Computed values

According to LDA, the (001) surface of cubic FeSeS in P213, No. 198 (8.3-Å-thick slab) (remark: doubtful: the result may owe much to the strain of another method's geometry) has a computed band gap of 0.27 eV.
At the HSE06+D3(BJ) level, trigonal In3Ga3S2Se4 in P3m1, No. 156 shows a computed widest band gap in the vicinity of the Fermi level of 1.312 eV and a computed HOMO-LUMO energy gap ΔEHL of 1.312 eV.
According to rev-vdW-DF2, tetragonal Nb2Ge in I4/mcm, No. 140 has a DOS within ~0.4 eV of EF of 0.730 states/eV per atom.
According to LDA, neutral antisite zinc on the magnesium sublattice (site 1 of 2) in monoclinic ordered Mg0.25Cd0.375Zn0.375O in Pm, No. 6 (relative to the pure elements, supercell of 32 atoms) (remark: doubtful: it includes the strain energy of another functional's geometry) has a defect formation energy of 2.45 eV.
According to r²SCAN, corundum-type Ti2O3 has a formation energy per atom of -3.20 eV per atom. Experiment gives Ti2O3 (R-3c) a formation enthalpy of -367 kcal/mol (corundum).
At the LDA level, the (10-10) surface of Ca2Zn3Al in P63/mmc (9.6 Å film) shows a vacuum work function of 1.91 eV.
According to SevenNet-l3i5 (machine-learned potential), cubic BaIr2 in P4332, No. 212 (remark: without LO-TO splitting) has a highest optical phonon frequency at Γ of 232 cm-1.
At the PBEsol level, the (001) surface of CoS2 in Pa-3 (10.8 Å film) shows a mean nearest-neighbour (NN) spacing of 2.173 Å, a distance between the top and bottom atomic planes of the slab of 9.412 Å and a shortest interatomic distance of 2.160 Å.
At the r2SCANh level, a cadmium substitutional on thallium in monoclinic Tl2PdHg2Cl8 in C2/m, No. 12 (substitution level 1/4) (remark: doubtful: a hybrid seldom loses a moment, so this one has probably kept a false state from its start) shows a computed widest band gap in the vicinity of the Fermi level of 0.933 eV, a computed HOMO-LUMO energy gap ΔEHL of 0.000 eV, a total spin moment ms of the cell of 0.001 μ_B and a highest spin moment of any atom of 0.373 μ_B.
According to r²SCAN, the (100) surface of tetragonal Cs2NiBr5 in I4mm, No. 107 (18.8-Å-thick slab) has a specific surface energy of 0.13 J/m^2.
According to r²SCAN, the (010) surface of orthorhombic ordered Cd0.2Hg0.8S0.2Se0.8 in Imm2, No. 44 (8.6-Å-thick slab) has a mean nearest-neighbour (NN) spacing of 2.571 Å, a distance between the top and bottom atomic planes of the slab of 7.153 Å and a shortest interatomic distance of 2.484 Å.
According to LDA, the (100) surface of ScZrIn in I4mm (8.2 Å film) has a vacuum work function of 2.81 eV.
At the SevenNet-l3i5 (machine-learned potential) level, rhombohedral Ta2Nb4Al7 in R-3m, No. 166 shows an elastic modulus C44 of 47.86 GPa, a largest normal-mode wavenumber at the simulation cell's Brillouin-zone center of 584.2 cm-1, an energy relative to the composition-weighted average of Ta6Al7 and Nb6Al7 in their R-3m forms of -8.345 meV per atom, an isotropic Poisson ratio (VRH) of 0.334, a polycrystalline longitudinal elastic wave velocity vl of 5.772 km/s and a polycrystalline shear wave velocity of 2.882 km/s.
At the r²SCAN level, ThCr2Si2-type BaRh2As2 shows a DOS within ~0.2 eV of EF of 0.664 states/eV per atom.
According to HSE06, a platinum substitutional on indium in monoclinic In2Si2O7 in C2/m, No. 12 (substitution level 1/6) has a substitutional energy of 4.83 eV.
At the vdW-DF3-opt1 level, the (010) surface of monoclinic ordered Sr0.5Ca0.5O2 in C2/m, No. 12 (4.7-Å-thick slab) shows a computed band gap of 2.07 eV.
At the r²SCAN level, the (100) surface of orthorhombic Ca2Pd2Cu in Fdd2, No. 43 (4.8-Å-thick slab) shows a specific surface energy of 1.11 J/m^2.
At the BEEF-vdW level, monoclinic ordered Ga0.25Al0.75Sb in Cm, No. 8 shows a volume of 30.6 A^3/atom.
At the r2SCAN+SOC level, the (001) surface of orthorhombic TiTa5W6 in Immm, No. 71 (13.6-Å-thick slab) shows a vacuum work function of 4.90 eV.
At the LDA level, hexagonal Ti2Sn in P63/mmc, No. 194 shows a DOS within ~0.4 eV of EF of 0.956 states/eV per atom.
According to HSE06, an arsenic substitutional on selenium (site 3 of 5) in monoclinic Cd6Se5Te in Pm, No. 6 (substitution level 1/10) (remark: doubtful) has a computed widest band gap in the vicinity of the Fermi level of 0.739 eV, a total spin moment ms of the cell of 0.000 μ_B and a highest spin moment of any atom of 0.000 μ_B.
According to HSE06, the (001) surface of Ca4IrZn in C2/c (8.2 Å film) has a computed band gap of 0.00 eV.
According to r2SCAN+SOC, the (110) surface of tetragonal AuCu2 in I4/mmm, No. 139 (8.6-Å-thick slab) has a DOS within ~0.2 eV of EF of 0.297 states/eV per atom.
According to rMS-RPBEl, the (101) surface of tetragonal TaAu in P4/mmm, No. 123 (11.8-Å-thick slab) has a specific surface energy of 1.77 J/m^2.
At the rVV10 level, a sheet of SnZnSSe in P3m1 (2 layers) (remark: doubtful) shows an ionization potential of 5.25 eV.
At the r²SCAN level, a tin substitutional on aluminum in monoclinic SrAlNbO5 in C2/c, No. 15 (substitution level 1/4) shows an a-axis lattice constant of 6.947 Å, a b-axis length of 9.251 Å, a cell parameter along the c axis of 7.535 Å, a mean dopant-site bond length (CN = 4) of 2.024 Å and a ΔV_atom/V_atom of 3.555 %.
At the HSE06 level, the (001) surface of monoclinic ordered Sn0.2Ge0.4Si0.4 in C2/m, No. 12 (film thickness: 11.0 Å, termination: H) shows an ionization potential of 4.84 eV.
According to r²SCAN, the (100) surface of tetragonal Ca2CuO2Cl2 in I4/mmm, No. 139 (3.8-Å-thick slab) has a specific surface energy of 0.71 J/m^2.
According to PBEsol, Ba4AuAg2 in C2/m has a formation energy per atom of -0.33 eV per atom.
At the HSE06 level, the (100) surface of tetragonal Ta5Mo4 in I4/mmm, No. 139 (14.5-Å-thick slab) shows a vacuum work function of 4.00 eV.
According to MACE-MPA-0 (machine-learned potential), monoclinic YLuSc2InN5 in C2, No. 5 has a shear modulus (VRH average) of 128.7 GPa, a VRH Young's modulus of 312.1 GPa, a largest normal-mode wavenumber at the simulation cell's Brillouin-zone center of 600.2 cm-1, an energy relative to the composition-weighted average of Y2Sc2InN5 and Lu2Sc2InN5 in their C2 forms of 2.337 meV per atom, an isotropic Poisson ratio (VRH) of 0.212 and a polycrystalline longitudinal elastic wave velocity vl of 7.089 km/s.
At the AM05 level, a molybdenum substitutional on tantalum (12-fold site) in orthorhombic Ta3B4 in Immm, No. 71 (substitution level 1/15) (remark: doubtful: it includes the strain energy of another functional's geometry) shows a substitutional energy of 1.21 eV.